According to r2SCAN, (Be, Ti)-codoped w-AlN with Be on 16.7% and Ti on 16.7% of cation sites (zero external stress, random alloy modelled by one Al₃₂Be₈Ti₈N₄₈ SQS, no domain walls) (remark: the same calculation in r2SCAN+rVV10 missed its lab check) has a piezoelectric constant d33 of 11.6 pm/V, a piezoelectric constant d31 of -3.8 pm/V, a piezoelectric constant d15 of -0.7 pm/V and a piezoelectric constant d33,f of a clamped film (along c) of 8.21 pm/V.

According to ωB97X-D3(BJ), gaseous Ge(dmamp)⁺ (singlet, cation of: (1-dimethylamino-2-methyl-2-propoxo)germanium) has a Ge-O distance of 1.735 Å, a Ge-N distance of 2.090 Å and a N-Ge-O angle of 86 degrees.

At the ωB97X-D3(BJ) level, the gas-phase abstraction GeH4 + OH → GeH3 + H2O shows a Ge-H distance (reacting bond in the first reactant) of 1.53 Å, a Ge-H Mayer bond order (reacting bond in the first reactant) of 0.96 and a Hirshfeld charge on the Ge in the first reactant of 0.24 e.

According to r²SCAN on HSE06 geometries, substitutional Mn on the Ga site (Mn_Ga) in GaN (charge +2, spin 1, about C3v symmetry, nucleus: Mn with 4 N at 1.81 Å, part of the defect and with the most spin) has a net spin on the atom (in its Voronoi cell) of 1.989 electrons.

According to HSE06, substitutional N on the O site (N_O) in ordered Hf₀.₅Zr₀.₅O₂ (Pc) (polar orthorhombic phase, Hf and Zr in alternate (001) planes, charge +2, spin 1/2, on the O site with 2 Hf and 1 Zr at a mean 2.11 Å, about C1 symmetry, nucleus: Zr with 6 O at 2.05 to 2.23 Å and 1 N at 2.22 Å, 2.22 Å from the atom with the most spin) (remark: the isotropic part is numerically unsure by about 3 MHz; the isotropic part lacks core polarization) has a principal ⁹¹Zr hyperfine value (smallest in size) of 6.26 MHz, a principal ⁹¹Zr hyperfine value (middle in size) of 6.78 MHz and a principal ⁹¹Zr hyperfine value (largest in size) of 6.99 MHz.

At the HSE06 level, a Ge atom (bonded to 1 O at 1.77 Å and 3 Ge at 2.42 to 2.46 Å; 1.6 Å into the Ge from the interface) in a stack of GeO₂/Ge(001) (model 2) (remark: one small model of the interface) shows an intrinsic-atomic-orbital (IAO) charge of Ge (ground state) of 0.43 e.

At the r²SCAN-D4//ωB97X-D3(BJ) level, the gas-phase electron-impact dissociative ionization e + SnCl₂I → SnClI⁺ + Cl + 2e (remark: not checked against measurements) shows a thermochemical threshold energy at 0 K of 11.28 eV.

According to RPBE//rev-vdW-DF2, the reaction MoOCl4* + SiH3* → MoOCl3* + SiH3Cl* on Mo/Si-terminated tetragonal MoSi2(110) (remark: the barrier may be too low, as DFT didn't follow the whole path) has an activation barrier from the separately adsorbed reactants of 0.34 eV.

According to scalar-relativistic r²SCAN, an isolated pair of neutral S and Sc atoms (lowest electronic state found) has a highest occupied orbital energy (0.15 Å apart) of -6.24 eV, a highest occupied orbital energy (0.2 Å apart) of -5.36 eV, a highest occupied orbital energy (0.25 Å apart) of -4.14 eV, a highest occupied orbital energy (0.3 Å apart) of -3.51 eV, a highest occupied orbital energy (0.35 Å apart) of -3.16 eV and a highest occupied orbital energy (0.4 Å apart) of -1.99 eV.

According to HSE06 on r²SCAN geometries, an O atom (bonded to 3 Zn; to 4 Zn without the defect; 1.71 Å from the defect) at interstitial H (charge +1; as a hydroxyl; nearest metals Zn at 2.4 Å, Zn at 2.4 Å, Zn at 2.6 Å, Zn at 2.8 Å and Zn at 2.8 Å) in amorphous Ga-Zn oxide (Ga:Zn = 1:5) (remark: such values missed their lab check; a learned potential made the glass; includes a lasting rearrangement of the glass) has a quadrupole coupling C_Q of ¹⁷O of 4.22 MHz.

At the scalar-relativistic r²SCAN level, an isolated pair of neutral Zn and Y atoms (lowest electronic state found, spin-unrestricted) shows a net number of unpaired spins (1.2 Å apart) of 3, a net number of unpaired spins (1.3 Å apart) of 3, a net number of unpaired spins (1.4 Å apart) of 3, a net number of unpaired spins (1.5 Å apart) of 3, a net number of unpaired spins (1.6 Å apart) of 3 and a net number of unpaired spins (1.8 Å apart) of 3.

At the ωB97X-D3(BJ) level, gaseous HfCl(OEt)⁺ (doublet, cation of: chloro(ethoxo)hafnium) shows a Hirshfeld charge on the Hf atom of 1.05 e, a Hirshfeld charge on the Cl atom of -0.07 e, a Hirshfeld charge on the ethoxo ligand of 0.02 e, a Hirshfeld spin population on the Hf atom of 0.97, a Hirshfeld spin population on the Cl atom of 0.02 and a Hirshfeld spin population on the ethoxo ligand of 0.01.

At the r2SCAN level, a Zn atom (bonded to 3 O and 1 H; to 3 O without the defect; 1.69 Å from the defect) at interstitial H (charge -1; as H on metal; nearest metals Zn at 1.6 Å, Zn at 1.7 Å, Zn at 2.4 Å, Zn at 2.8 Å and Ga at 3.5 Å) in gallium zinc oxide (amorphous, 2 Ga per 1 Zn) (remark: such values missed their lab check; a learned potential made the glass; usually not the lowest form at this charge; includes a lasting rearrangement of the glass) shows a quadrupole coupling C_Q of ⁶⁷Zn of 19.2 MHz and a field-gradient asymmetry η of 0.84.

At the LAK on r²SCAN geometries level, 4H-SiC:B (P63mc, 0.781% of Si sites, [B] = 3.8×10²⁰ cm⁻³) (dopants: neutral and periodic, site: hexagonal, neighbors: 4 C, lattice: undoped r2SCAN, site symmetry: 3m, SOC: off) (remark: the same calculation in HSE06 missed its lab check; another form is close in energy, and other methods may prefer it) shows an optical effective mass (undoped host with as many holes in rigid bands) of 1.17 m_e and a unscreened plasma energy (undoped host with as many holes in rigid bands) of 0.666 eV.

According to r²SCAN-D4//ωB97X-D3(BJ), the dissociation of HOF into OH and F in the gas phase (remark: not checked against measurements) has a bond dissociation energy at 0 K of 2.00 eV.

According to TASK on r²SCAN+rVV10 geometries, a shorted capacitor of polar (Pca21) Hf0.5Zr0.5O2 (001) between Mo(110) electrodes (8 cation planes thick, ordered alloy, bcc Mo strained to fit the film, abrupt single-domain model, polarization counted from cubic fluorite, with 1/2 O added and 1/2 H added for each outermost cation at its top interface, polarized away from the top interface) (remark: the same calculation in HSE06 missed its lab check) has an electron barrier (interface that the polarization points away from) of 2.19 eV, an electron barrier (interface that the polarization points toward) of 1.73 eV, a hole barrier (interface that the polarization points away from) of 3.13 eV and a hole barrier (interface that the polarization points toward) of 3.60 eV.

According to r²SCAN on r²SCAN+rVV10 geometries, a surface Mo atom (bonded to 2 O and 10 Mo, and to O of the adsorbate; 1.1 Å below the adsorbate-free surface's top heavy atom) beside intact adsorbed butanal on 0.5 ML O(3-fold hollow)/Mo(110)-(2×1) (θ = 0.89 nm⁻²) has a Bader charge of Mo (ground state) of 0.82 e and a Bader charge of Mo (with the core hole, counting its charge) of 0.36 e.

According to r2SCAN, an O atom (bonded to 3 Zn at 1.87 to 1.94 Å) in amorphous multicomponent oxide with In, Ga and Zn cations in a mole ratio of 1:1:4 (pristine, quenched model 2) (remark: such values missed their lab check; a learned potential made the glass) has a quadrupole coupling C_Q of ¹⁷O of 4.28 MHz and a field-gradient asymmetry η of 0.16.

According to transition-state theory on rev-vdW-DF2//r²SCAN+rVV10, the reaction RuO4 → RuO3* + O* at a full inhibitor layer of acetylacetone (enol) (bound by Hacac → C5H7O2* + ½ H2; 2.5 per nm²) on clean Ru(0001) (at a gas pressure of 10 Pa, in a 1.57 nm² simulation cell) (remark: not checked against measurements; the inhibitors move aside, over an unknown barrier; with estimated vibrations) has a log10 of the reverse rate constant in s⁻¹ (250 °C) of 2.4 and a log10 of the reaction probability per collision (250 °C) of 0.0.

At the r2SCAN level, an O atom (bonded to 1 In, 1 Ga and 2 Zn at 1.88 to 2.29 Å) in amorphous multicomponent oxide with In, Ga and Zn cations in a mole ratio of 5:1:6 (pristine, quenched model 3) (remark: such values missed their lab check; a learned potential made the glass) shows a quadrupole coupling C_Q of ¹⁷O of -2.03 MHz and a field-gradient asymmetry η of 0.18.

At the PBE0-D3(BJ) level, the gas-phase reaction [Zn(NH2)2]2 → 2 Zn(NH2)2 (remark: not checked against measurements) shows a dissociation enthalpy at 298 K of 137.9 kJ/mol and a reaction entropy at 298 K and 1 bar of 178 J/(mol K).

At the HSE06+D3(BJ) level, a Se vacancy with added 2 F near the interface of amorphous HfO2 on monolayer WSe2 (interface 1, 1.6 Å deep in the monolayer WSe₂) (remark: one site in one model; this method missed its lab check) shows an isotropic W-183 hyperfine coupling of the atom with the most spin (charge state -1) of 14.1 MHz.

According to B2GP-PLYP-D3(BJ)//ωB97X-D3(BJ), the electron-attachment-induced fragmentation of vapor-phase SnH₃ into SnH₂⁻ and neutral H (remark: not checked against measurements) has a thermochemical threshold energy at 0 K of 0.83 eV.

According to r2SCAN, Sc3P2 (Pnma) (axes b < a < c) has a lattice constant a of 6.949 Å, a lattice constant b of 3.772 Å and a lattice constant c of 14.419 Å.

According to ωB97M-V//r²SCAN+rVV10, the ligand transfer F* + SiBr4 → Br* + SiFBr3, which hands Br to the added Al atom (originally bonded to 5 F) on AlF₃/α-AlF₃(011̄2) with one AlF₃ unit added (surface unit cell of 1.92 nm²) (remark: r2SCAN+rVV10 missed its lab check on barriers; a higher saddle may lie on the way; a lower path may exist; the barrier may be largely the molecule's release from another site) has an activation barrier (from the adsorbed state) of 1.41 eV, a transition-state energy (relative to the separated reactants) of 0.69 eV, a reverse barrier (from the adsorbed products) of 1.19 eV and an overall barrier (largest rise from any state to a later one, desorption included) of 1.41 eV.

According to r2SCAN, the CTB on (111) in GaAs (F4̄3m) (rotation-type twin, normal tensile strain ε⊥ = 3%, enthalpy at the fixed stress of that strain, twin-to-twin separation 34 Å) (remark: not checked against measurements; a shift away from the gap comes only from the repetition) has a calculated band gap narrowing of 0.003 eV, a valence band edge relative to the perfect crystal's of 0.010 eV and a conduction band edge relative to the perfect crystal's of 0.007 eV.

At the HISS level, an O vacancy with 2 N in place of 2 O beside it near the interface of amorphous SiO2 on amorphous InGaZnO4 (model 2) (6.6 Å into the amorphous InGaZnO4 from interface 1) (remark: one site in one model; shallow levels aren't counted; the defect moves or rebonds away from this site; includes a wider rearrangement of the stack) shows a stable charge with the Fermi level at the VBM of amorphous InGaZnO4 of 4 e and a stable charge with the Fermi level at the CBM of amorphous InGaZnO4 of 0.00 e.

According to r2SCAN, an O atom (bonded to 4 In; 3.26 Å from the defect) at interstitial H (charge -1; as a hydroxyl; nearest metals In at 2.4 Å, In at 2.6 Å, In at 2.7 Å, In at 2.8 Å and Ga at 3.1 Å) in indium gallium oxide (amorphous, 2 In per 1 Ga) (remark: such values missed their lab check; a learned potential made the glass; metals trap two of the electrons, and in HSE06 such forms are almost never as stable as charge +1; the sign means little, as η is near 1) has a quadrupole coupling C_Q of ¹⁷O of 1.76 MHz and a field-gradient asymmetry η of 0.94.

At the ωB97M-V//ωB97X-D3(BJ) level, the gas-phase electron-impact dissociative ionization Mo(PF₃)₄ + e⁻ → PF₃⁺ + Mo(PF₃)₃ + 2e⁻ (remark: not checked against measurements) shows a thermochemical threshold energy at 0 K of 12.84 eV.

At the ωB97M-V without VV10//ωB97X-D3(BJ) level, gaseous Al(OEt)3 (name: triethoxoaluminium) shows a dipole moment of 0.37 D.

According to ωB97X-D3(BJ), gaseous CBrI2 (name: bromodiiodomethyl radical) has a Hirshfeld charge on the C atom of -0.15 e, a Hirshfeld charge on the Br atom of 0.03 e, a Hirshfeld charge on each I atom of 0.06 e, a Hirshfeld spin population on the C atom of 0.62, a Hirshfeld spin population on the Br atom of 0.13 and a Hirshfeld spin population on each I atom of 0.12.

According to ωB97M-V//r²SCAN+rVV10, hydroxylated monoclinic ZrO₂(1̄11) (4.5 bridging OH per nm²) with adsorbed Cr(CO)₆ (molecular adsorption, coverage 0.75 nm⁻²) (remark: not checked against measurements) has an adsorption energy (negative if bound) of -0.76 eV.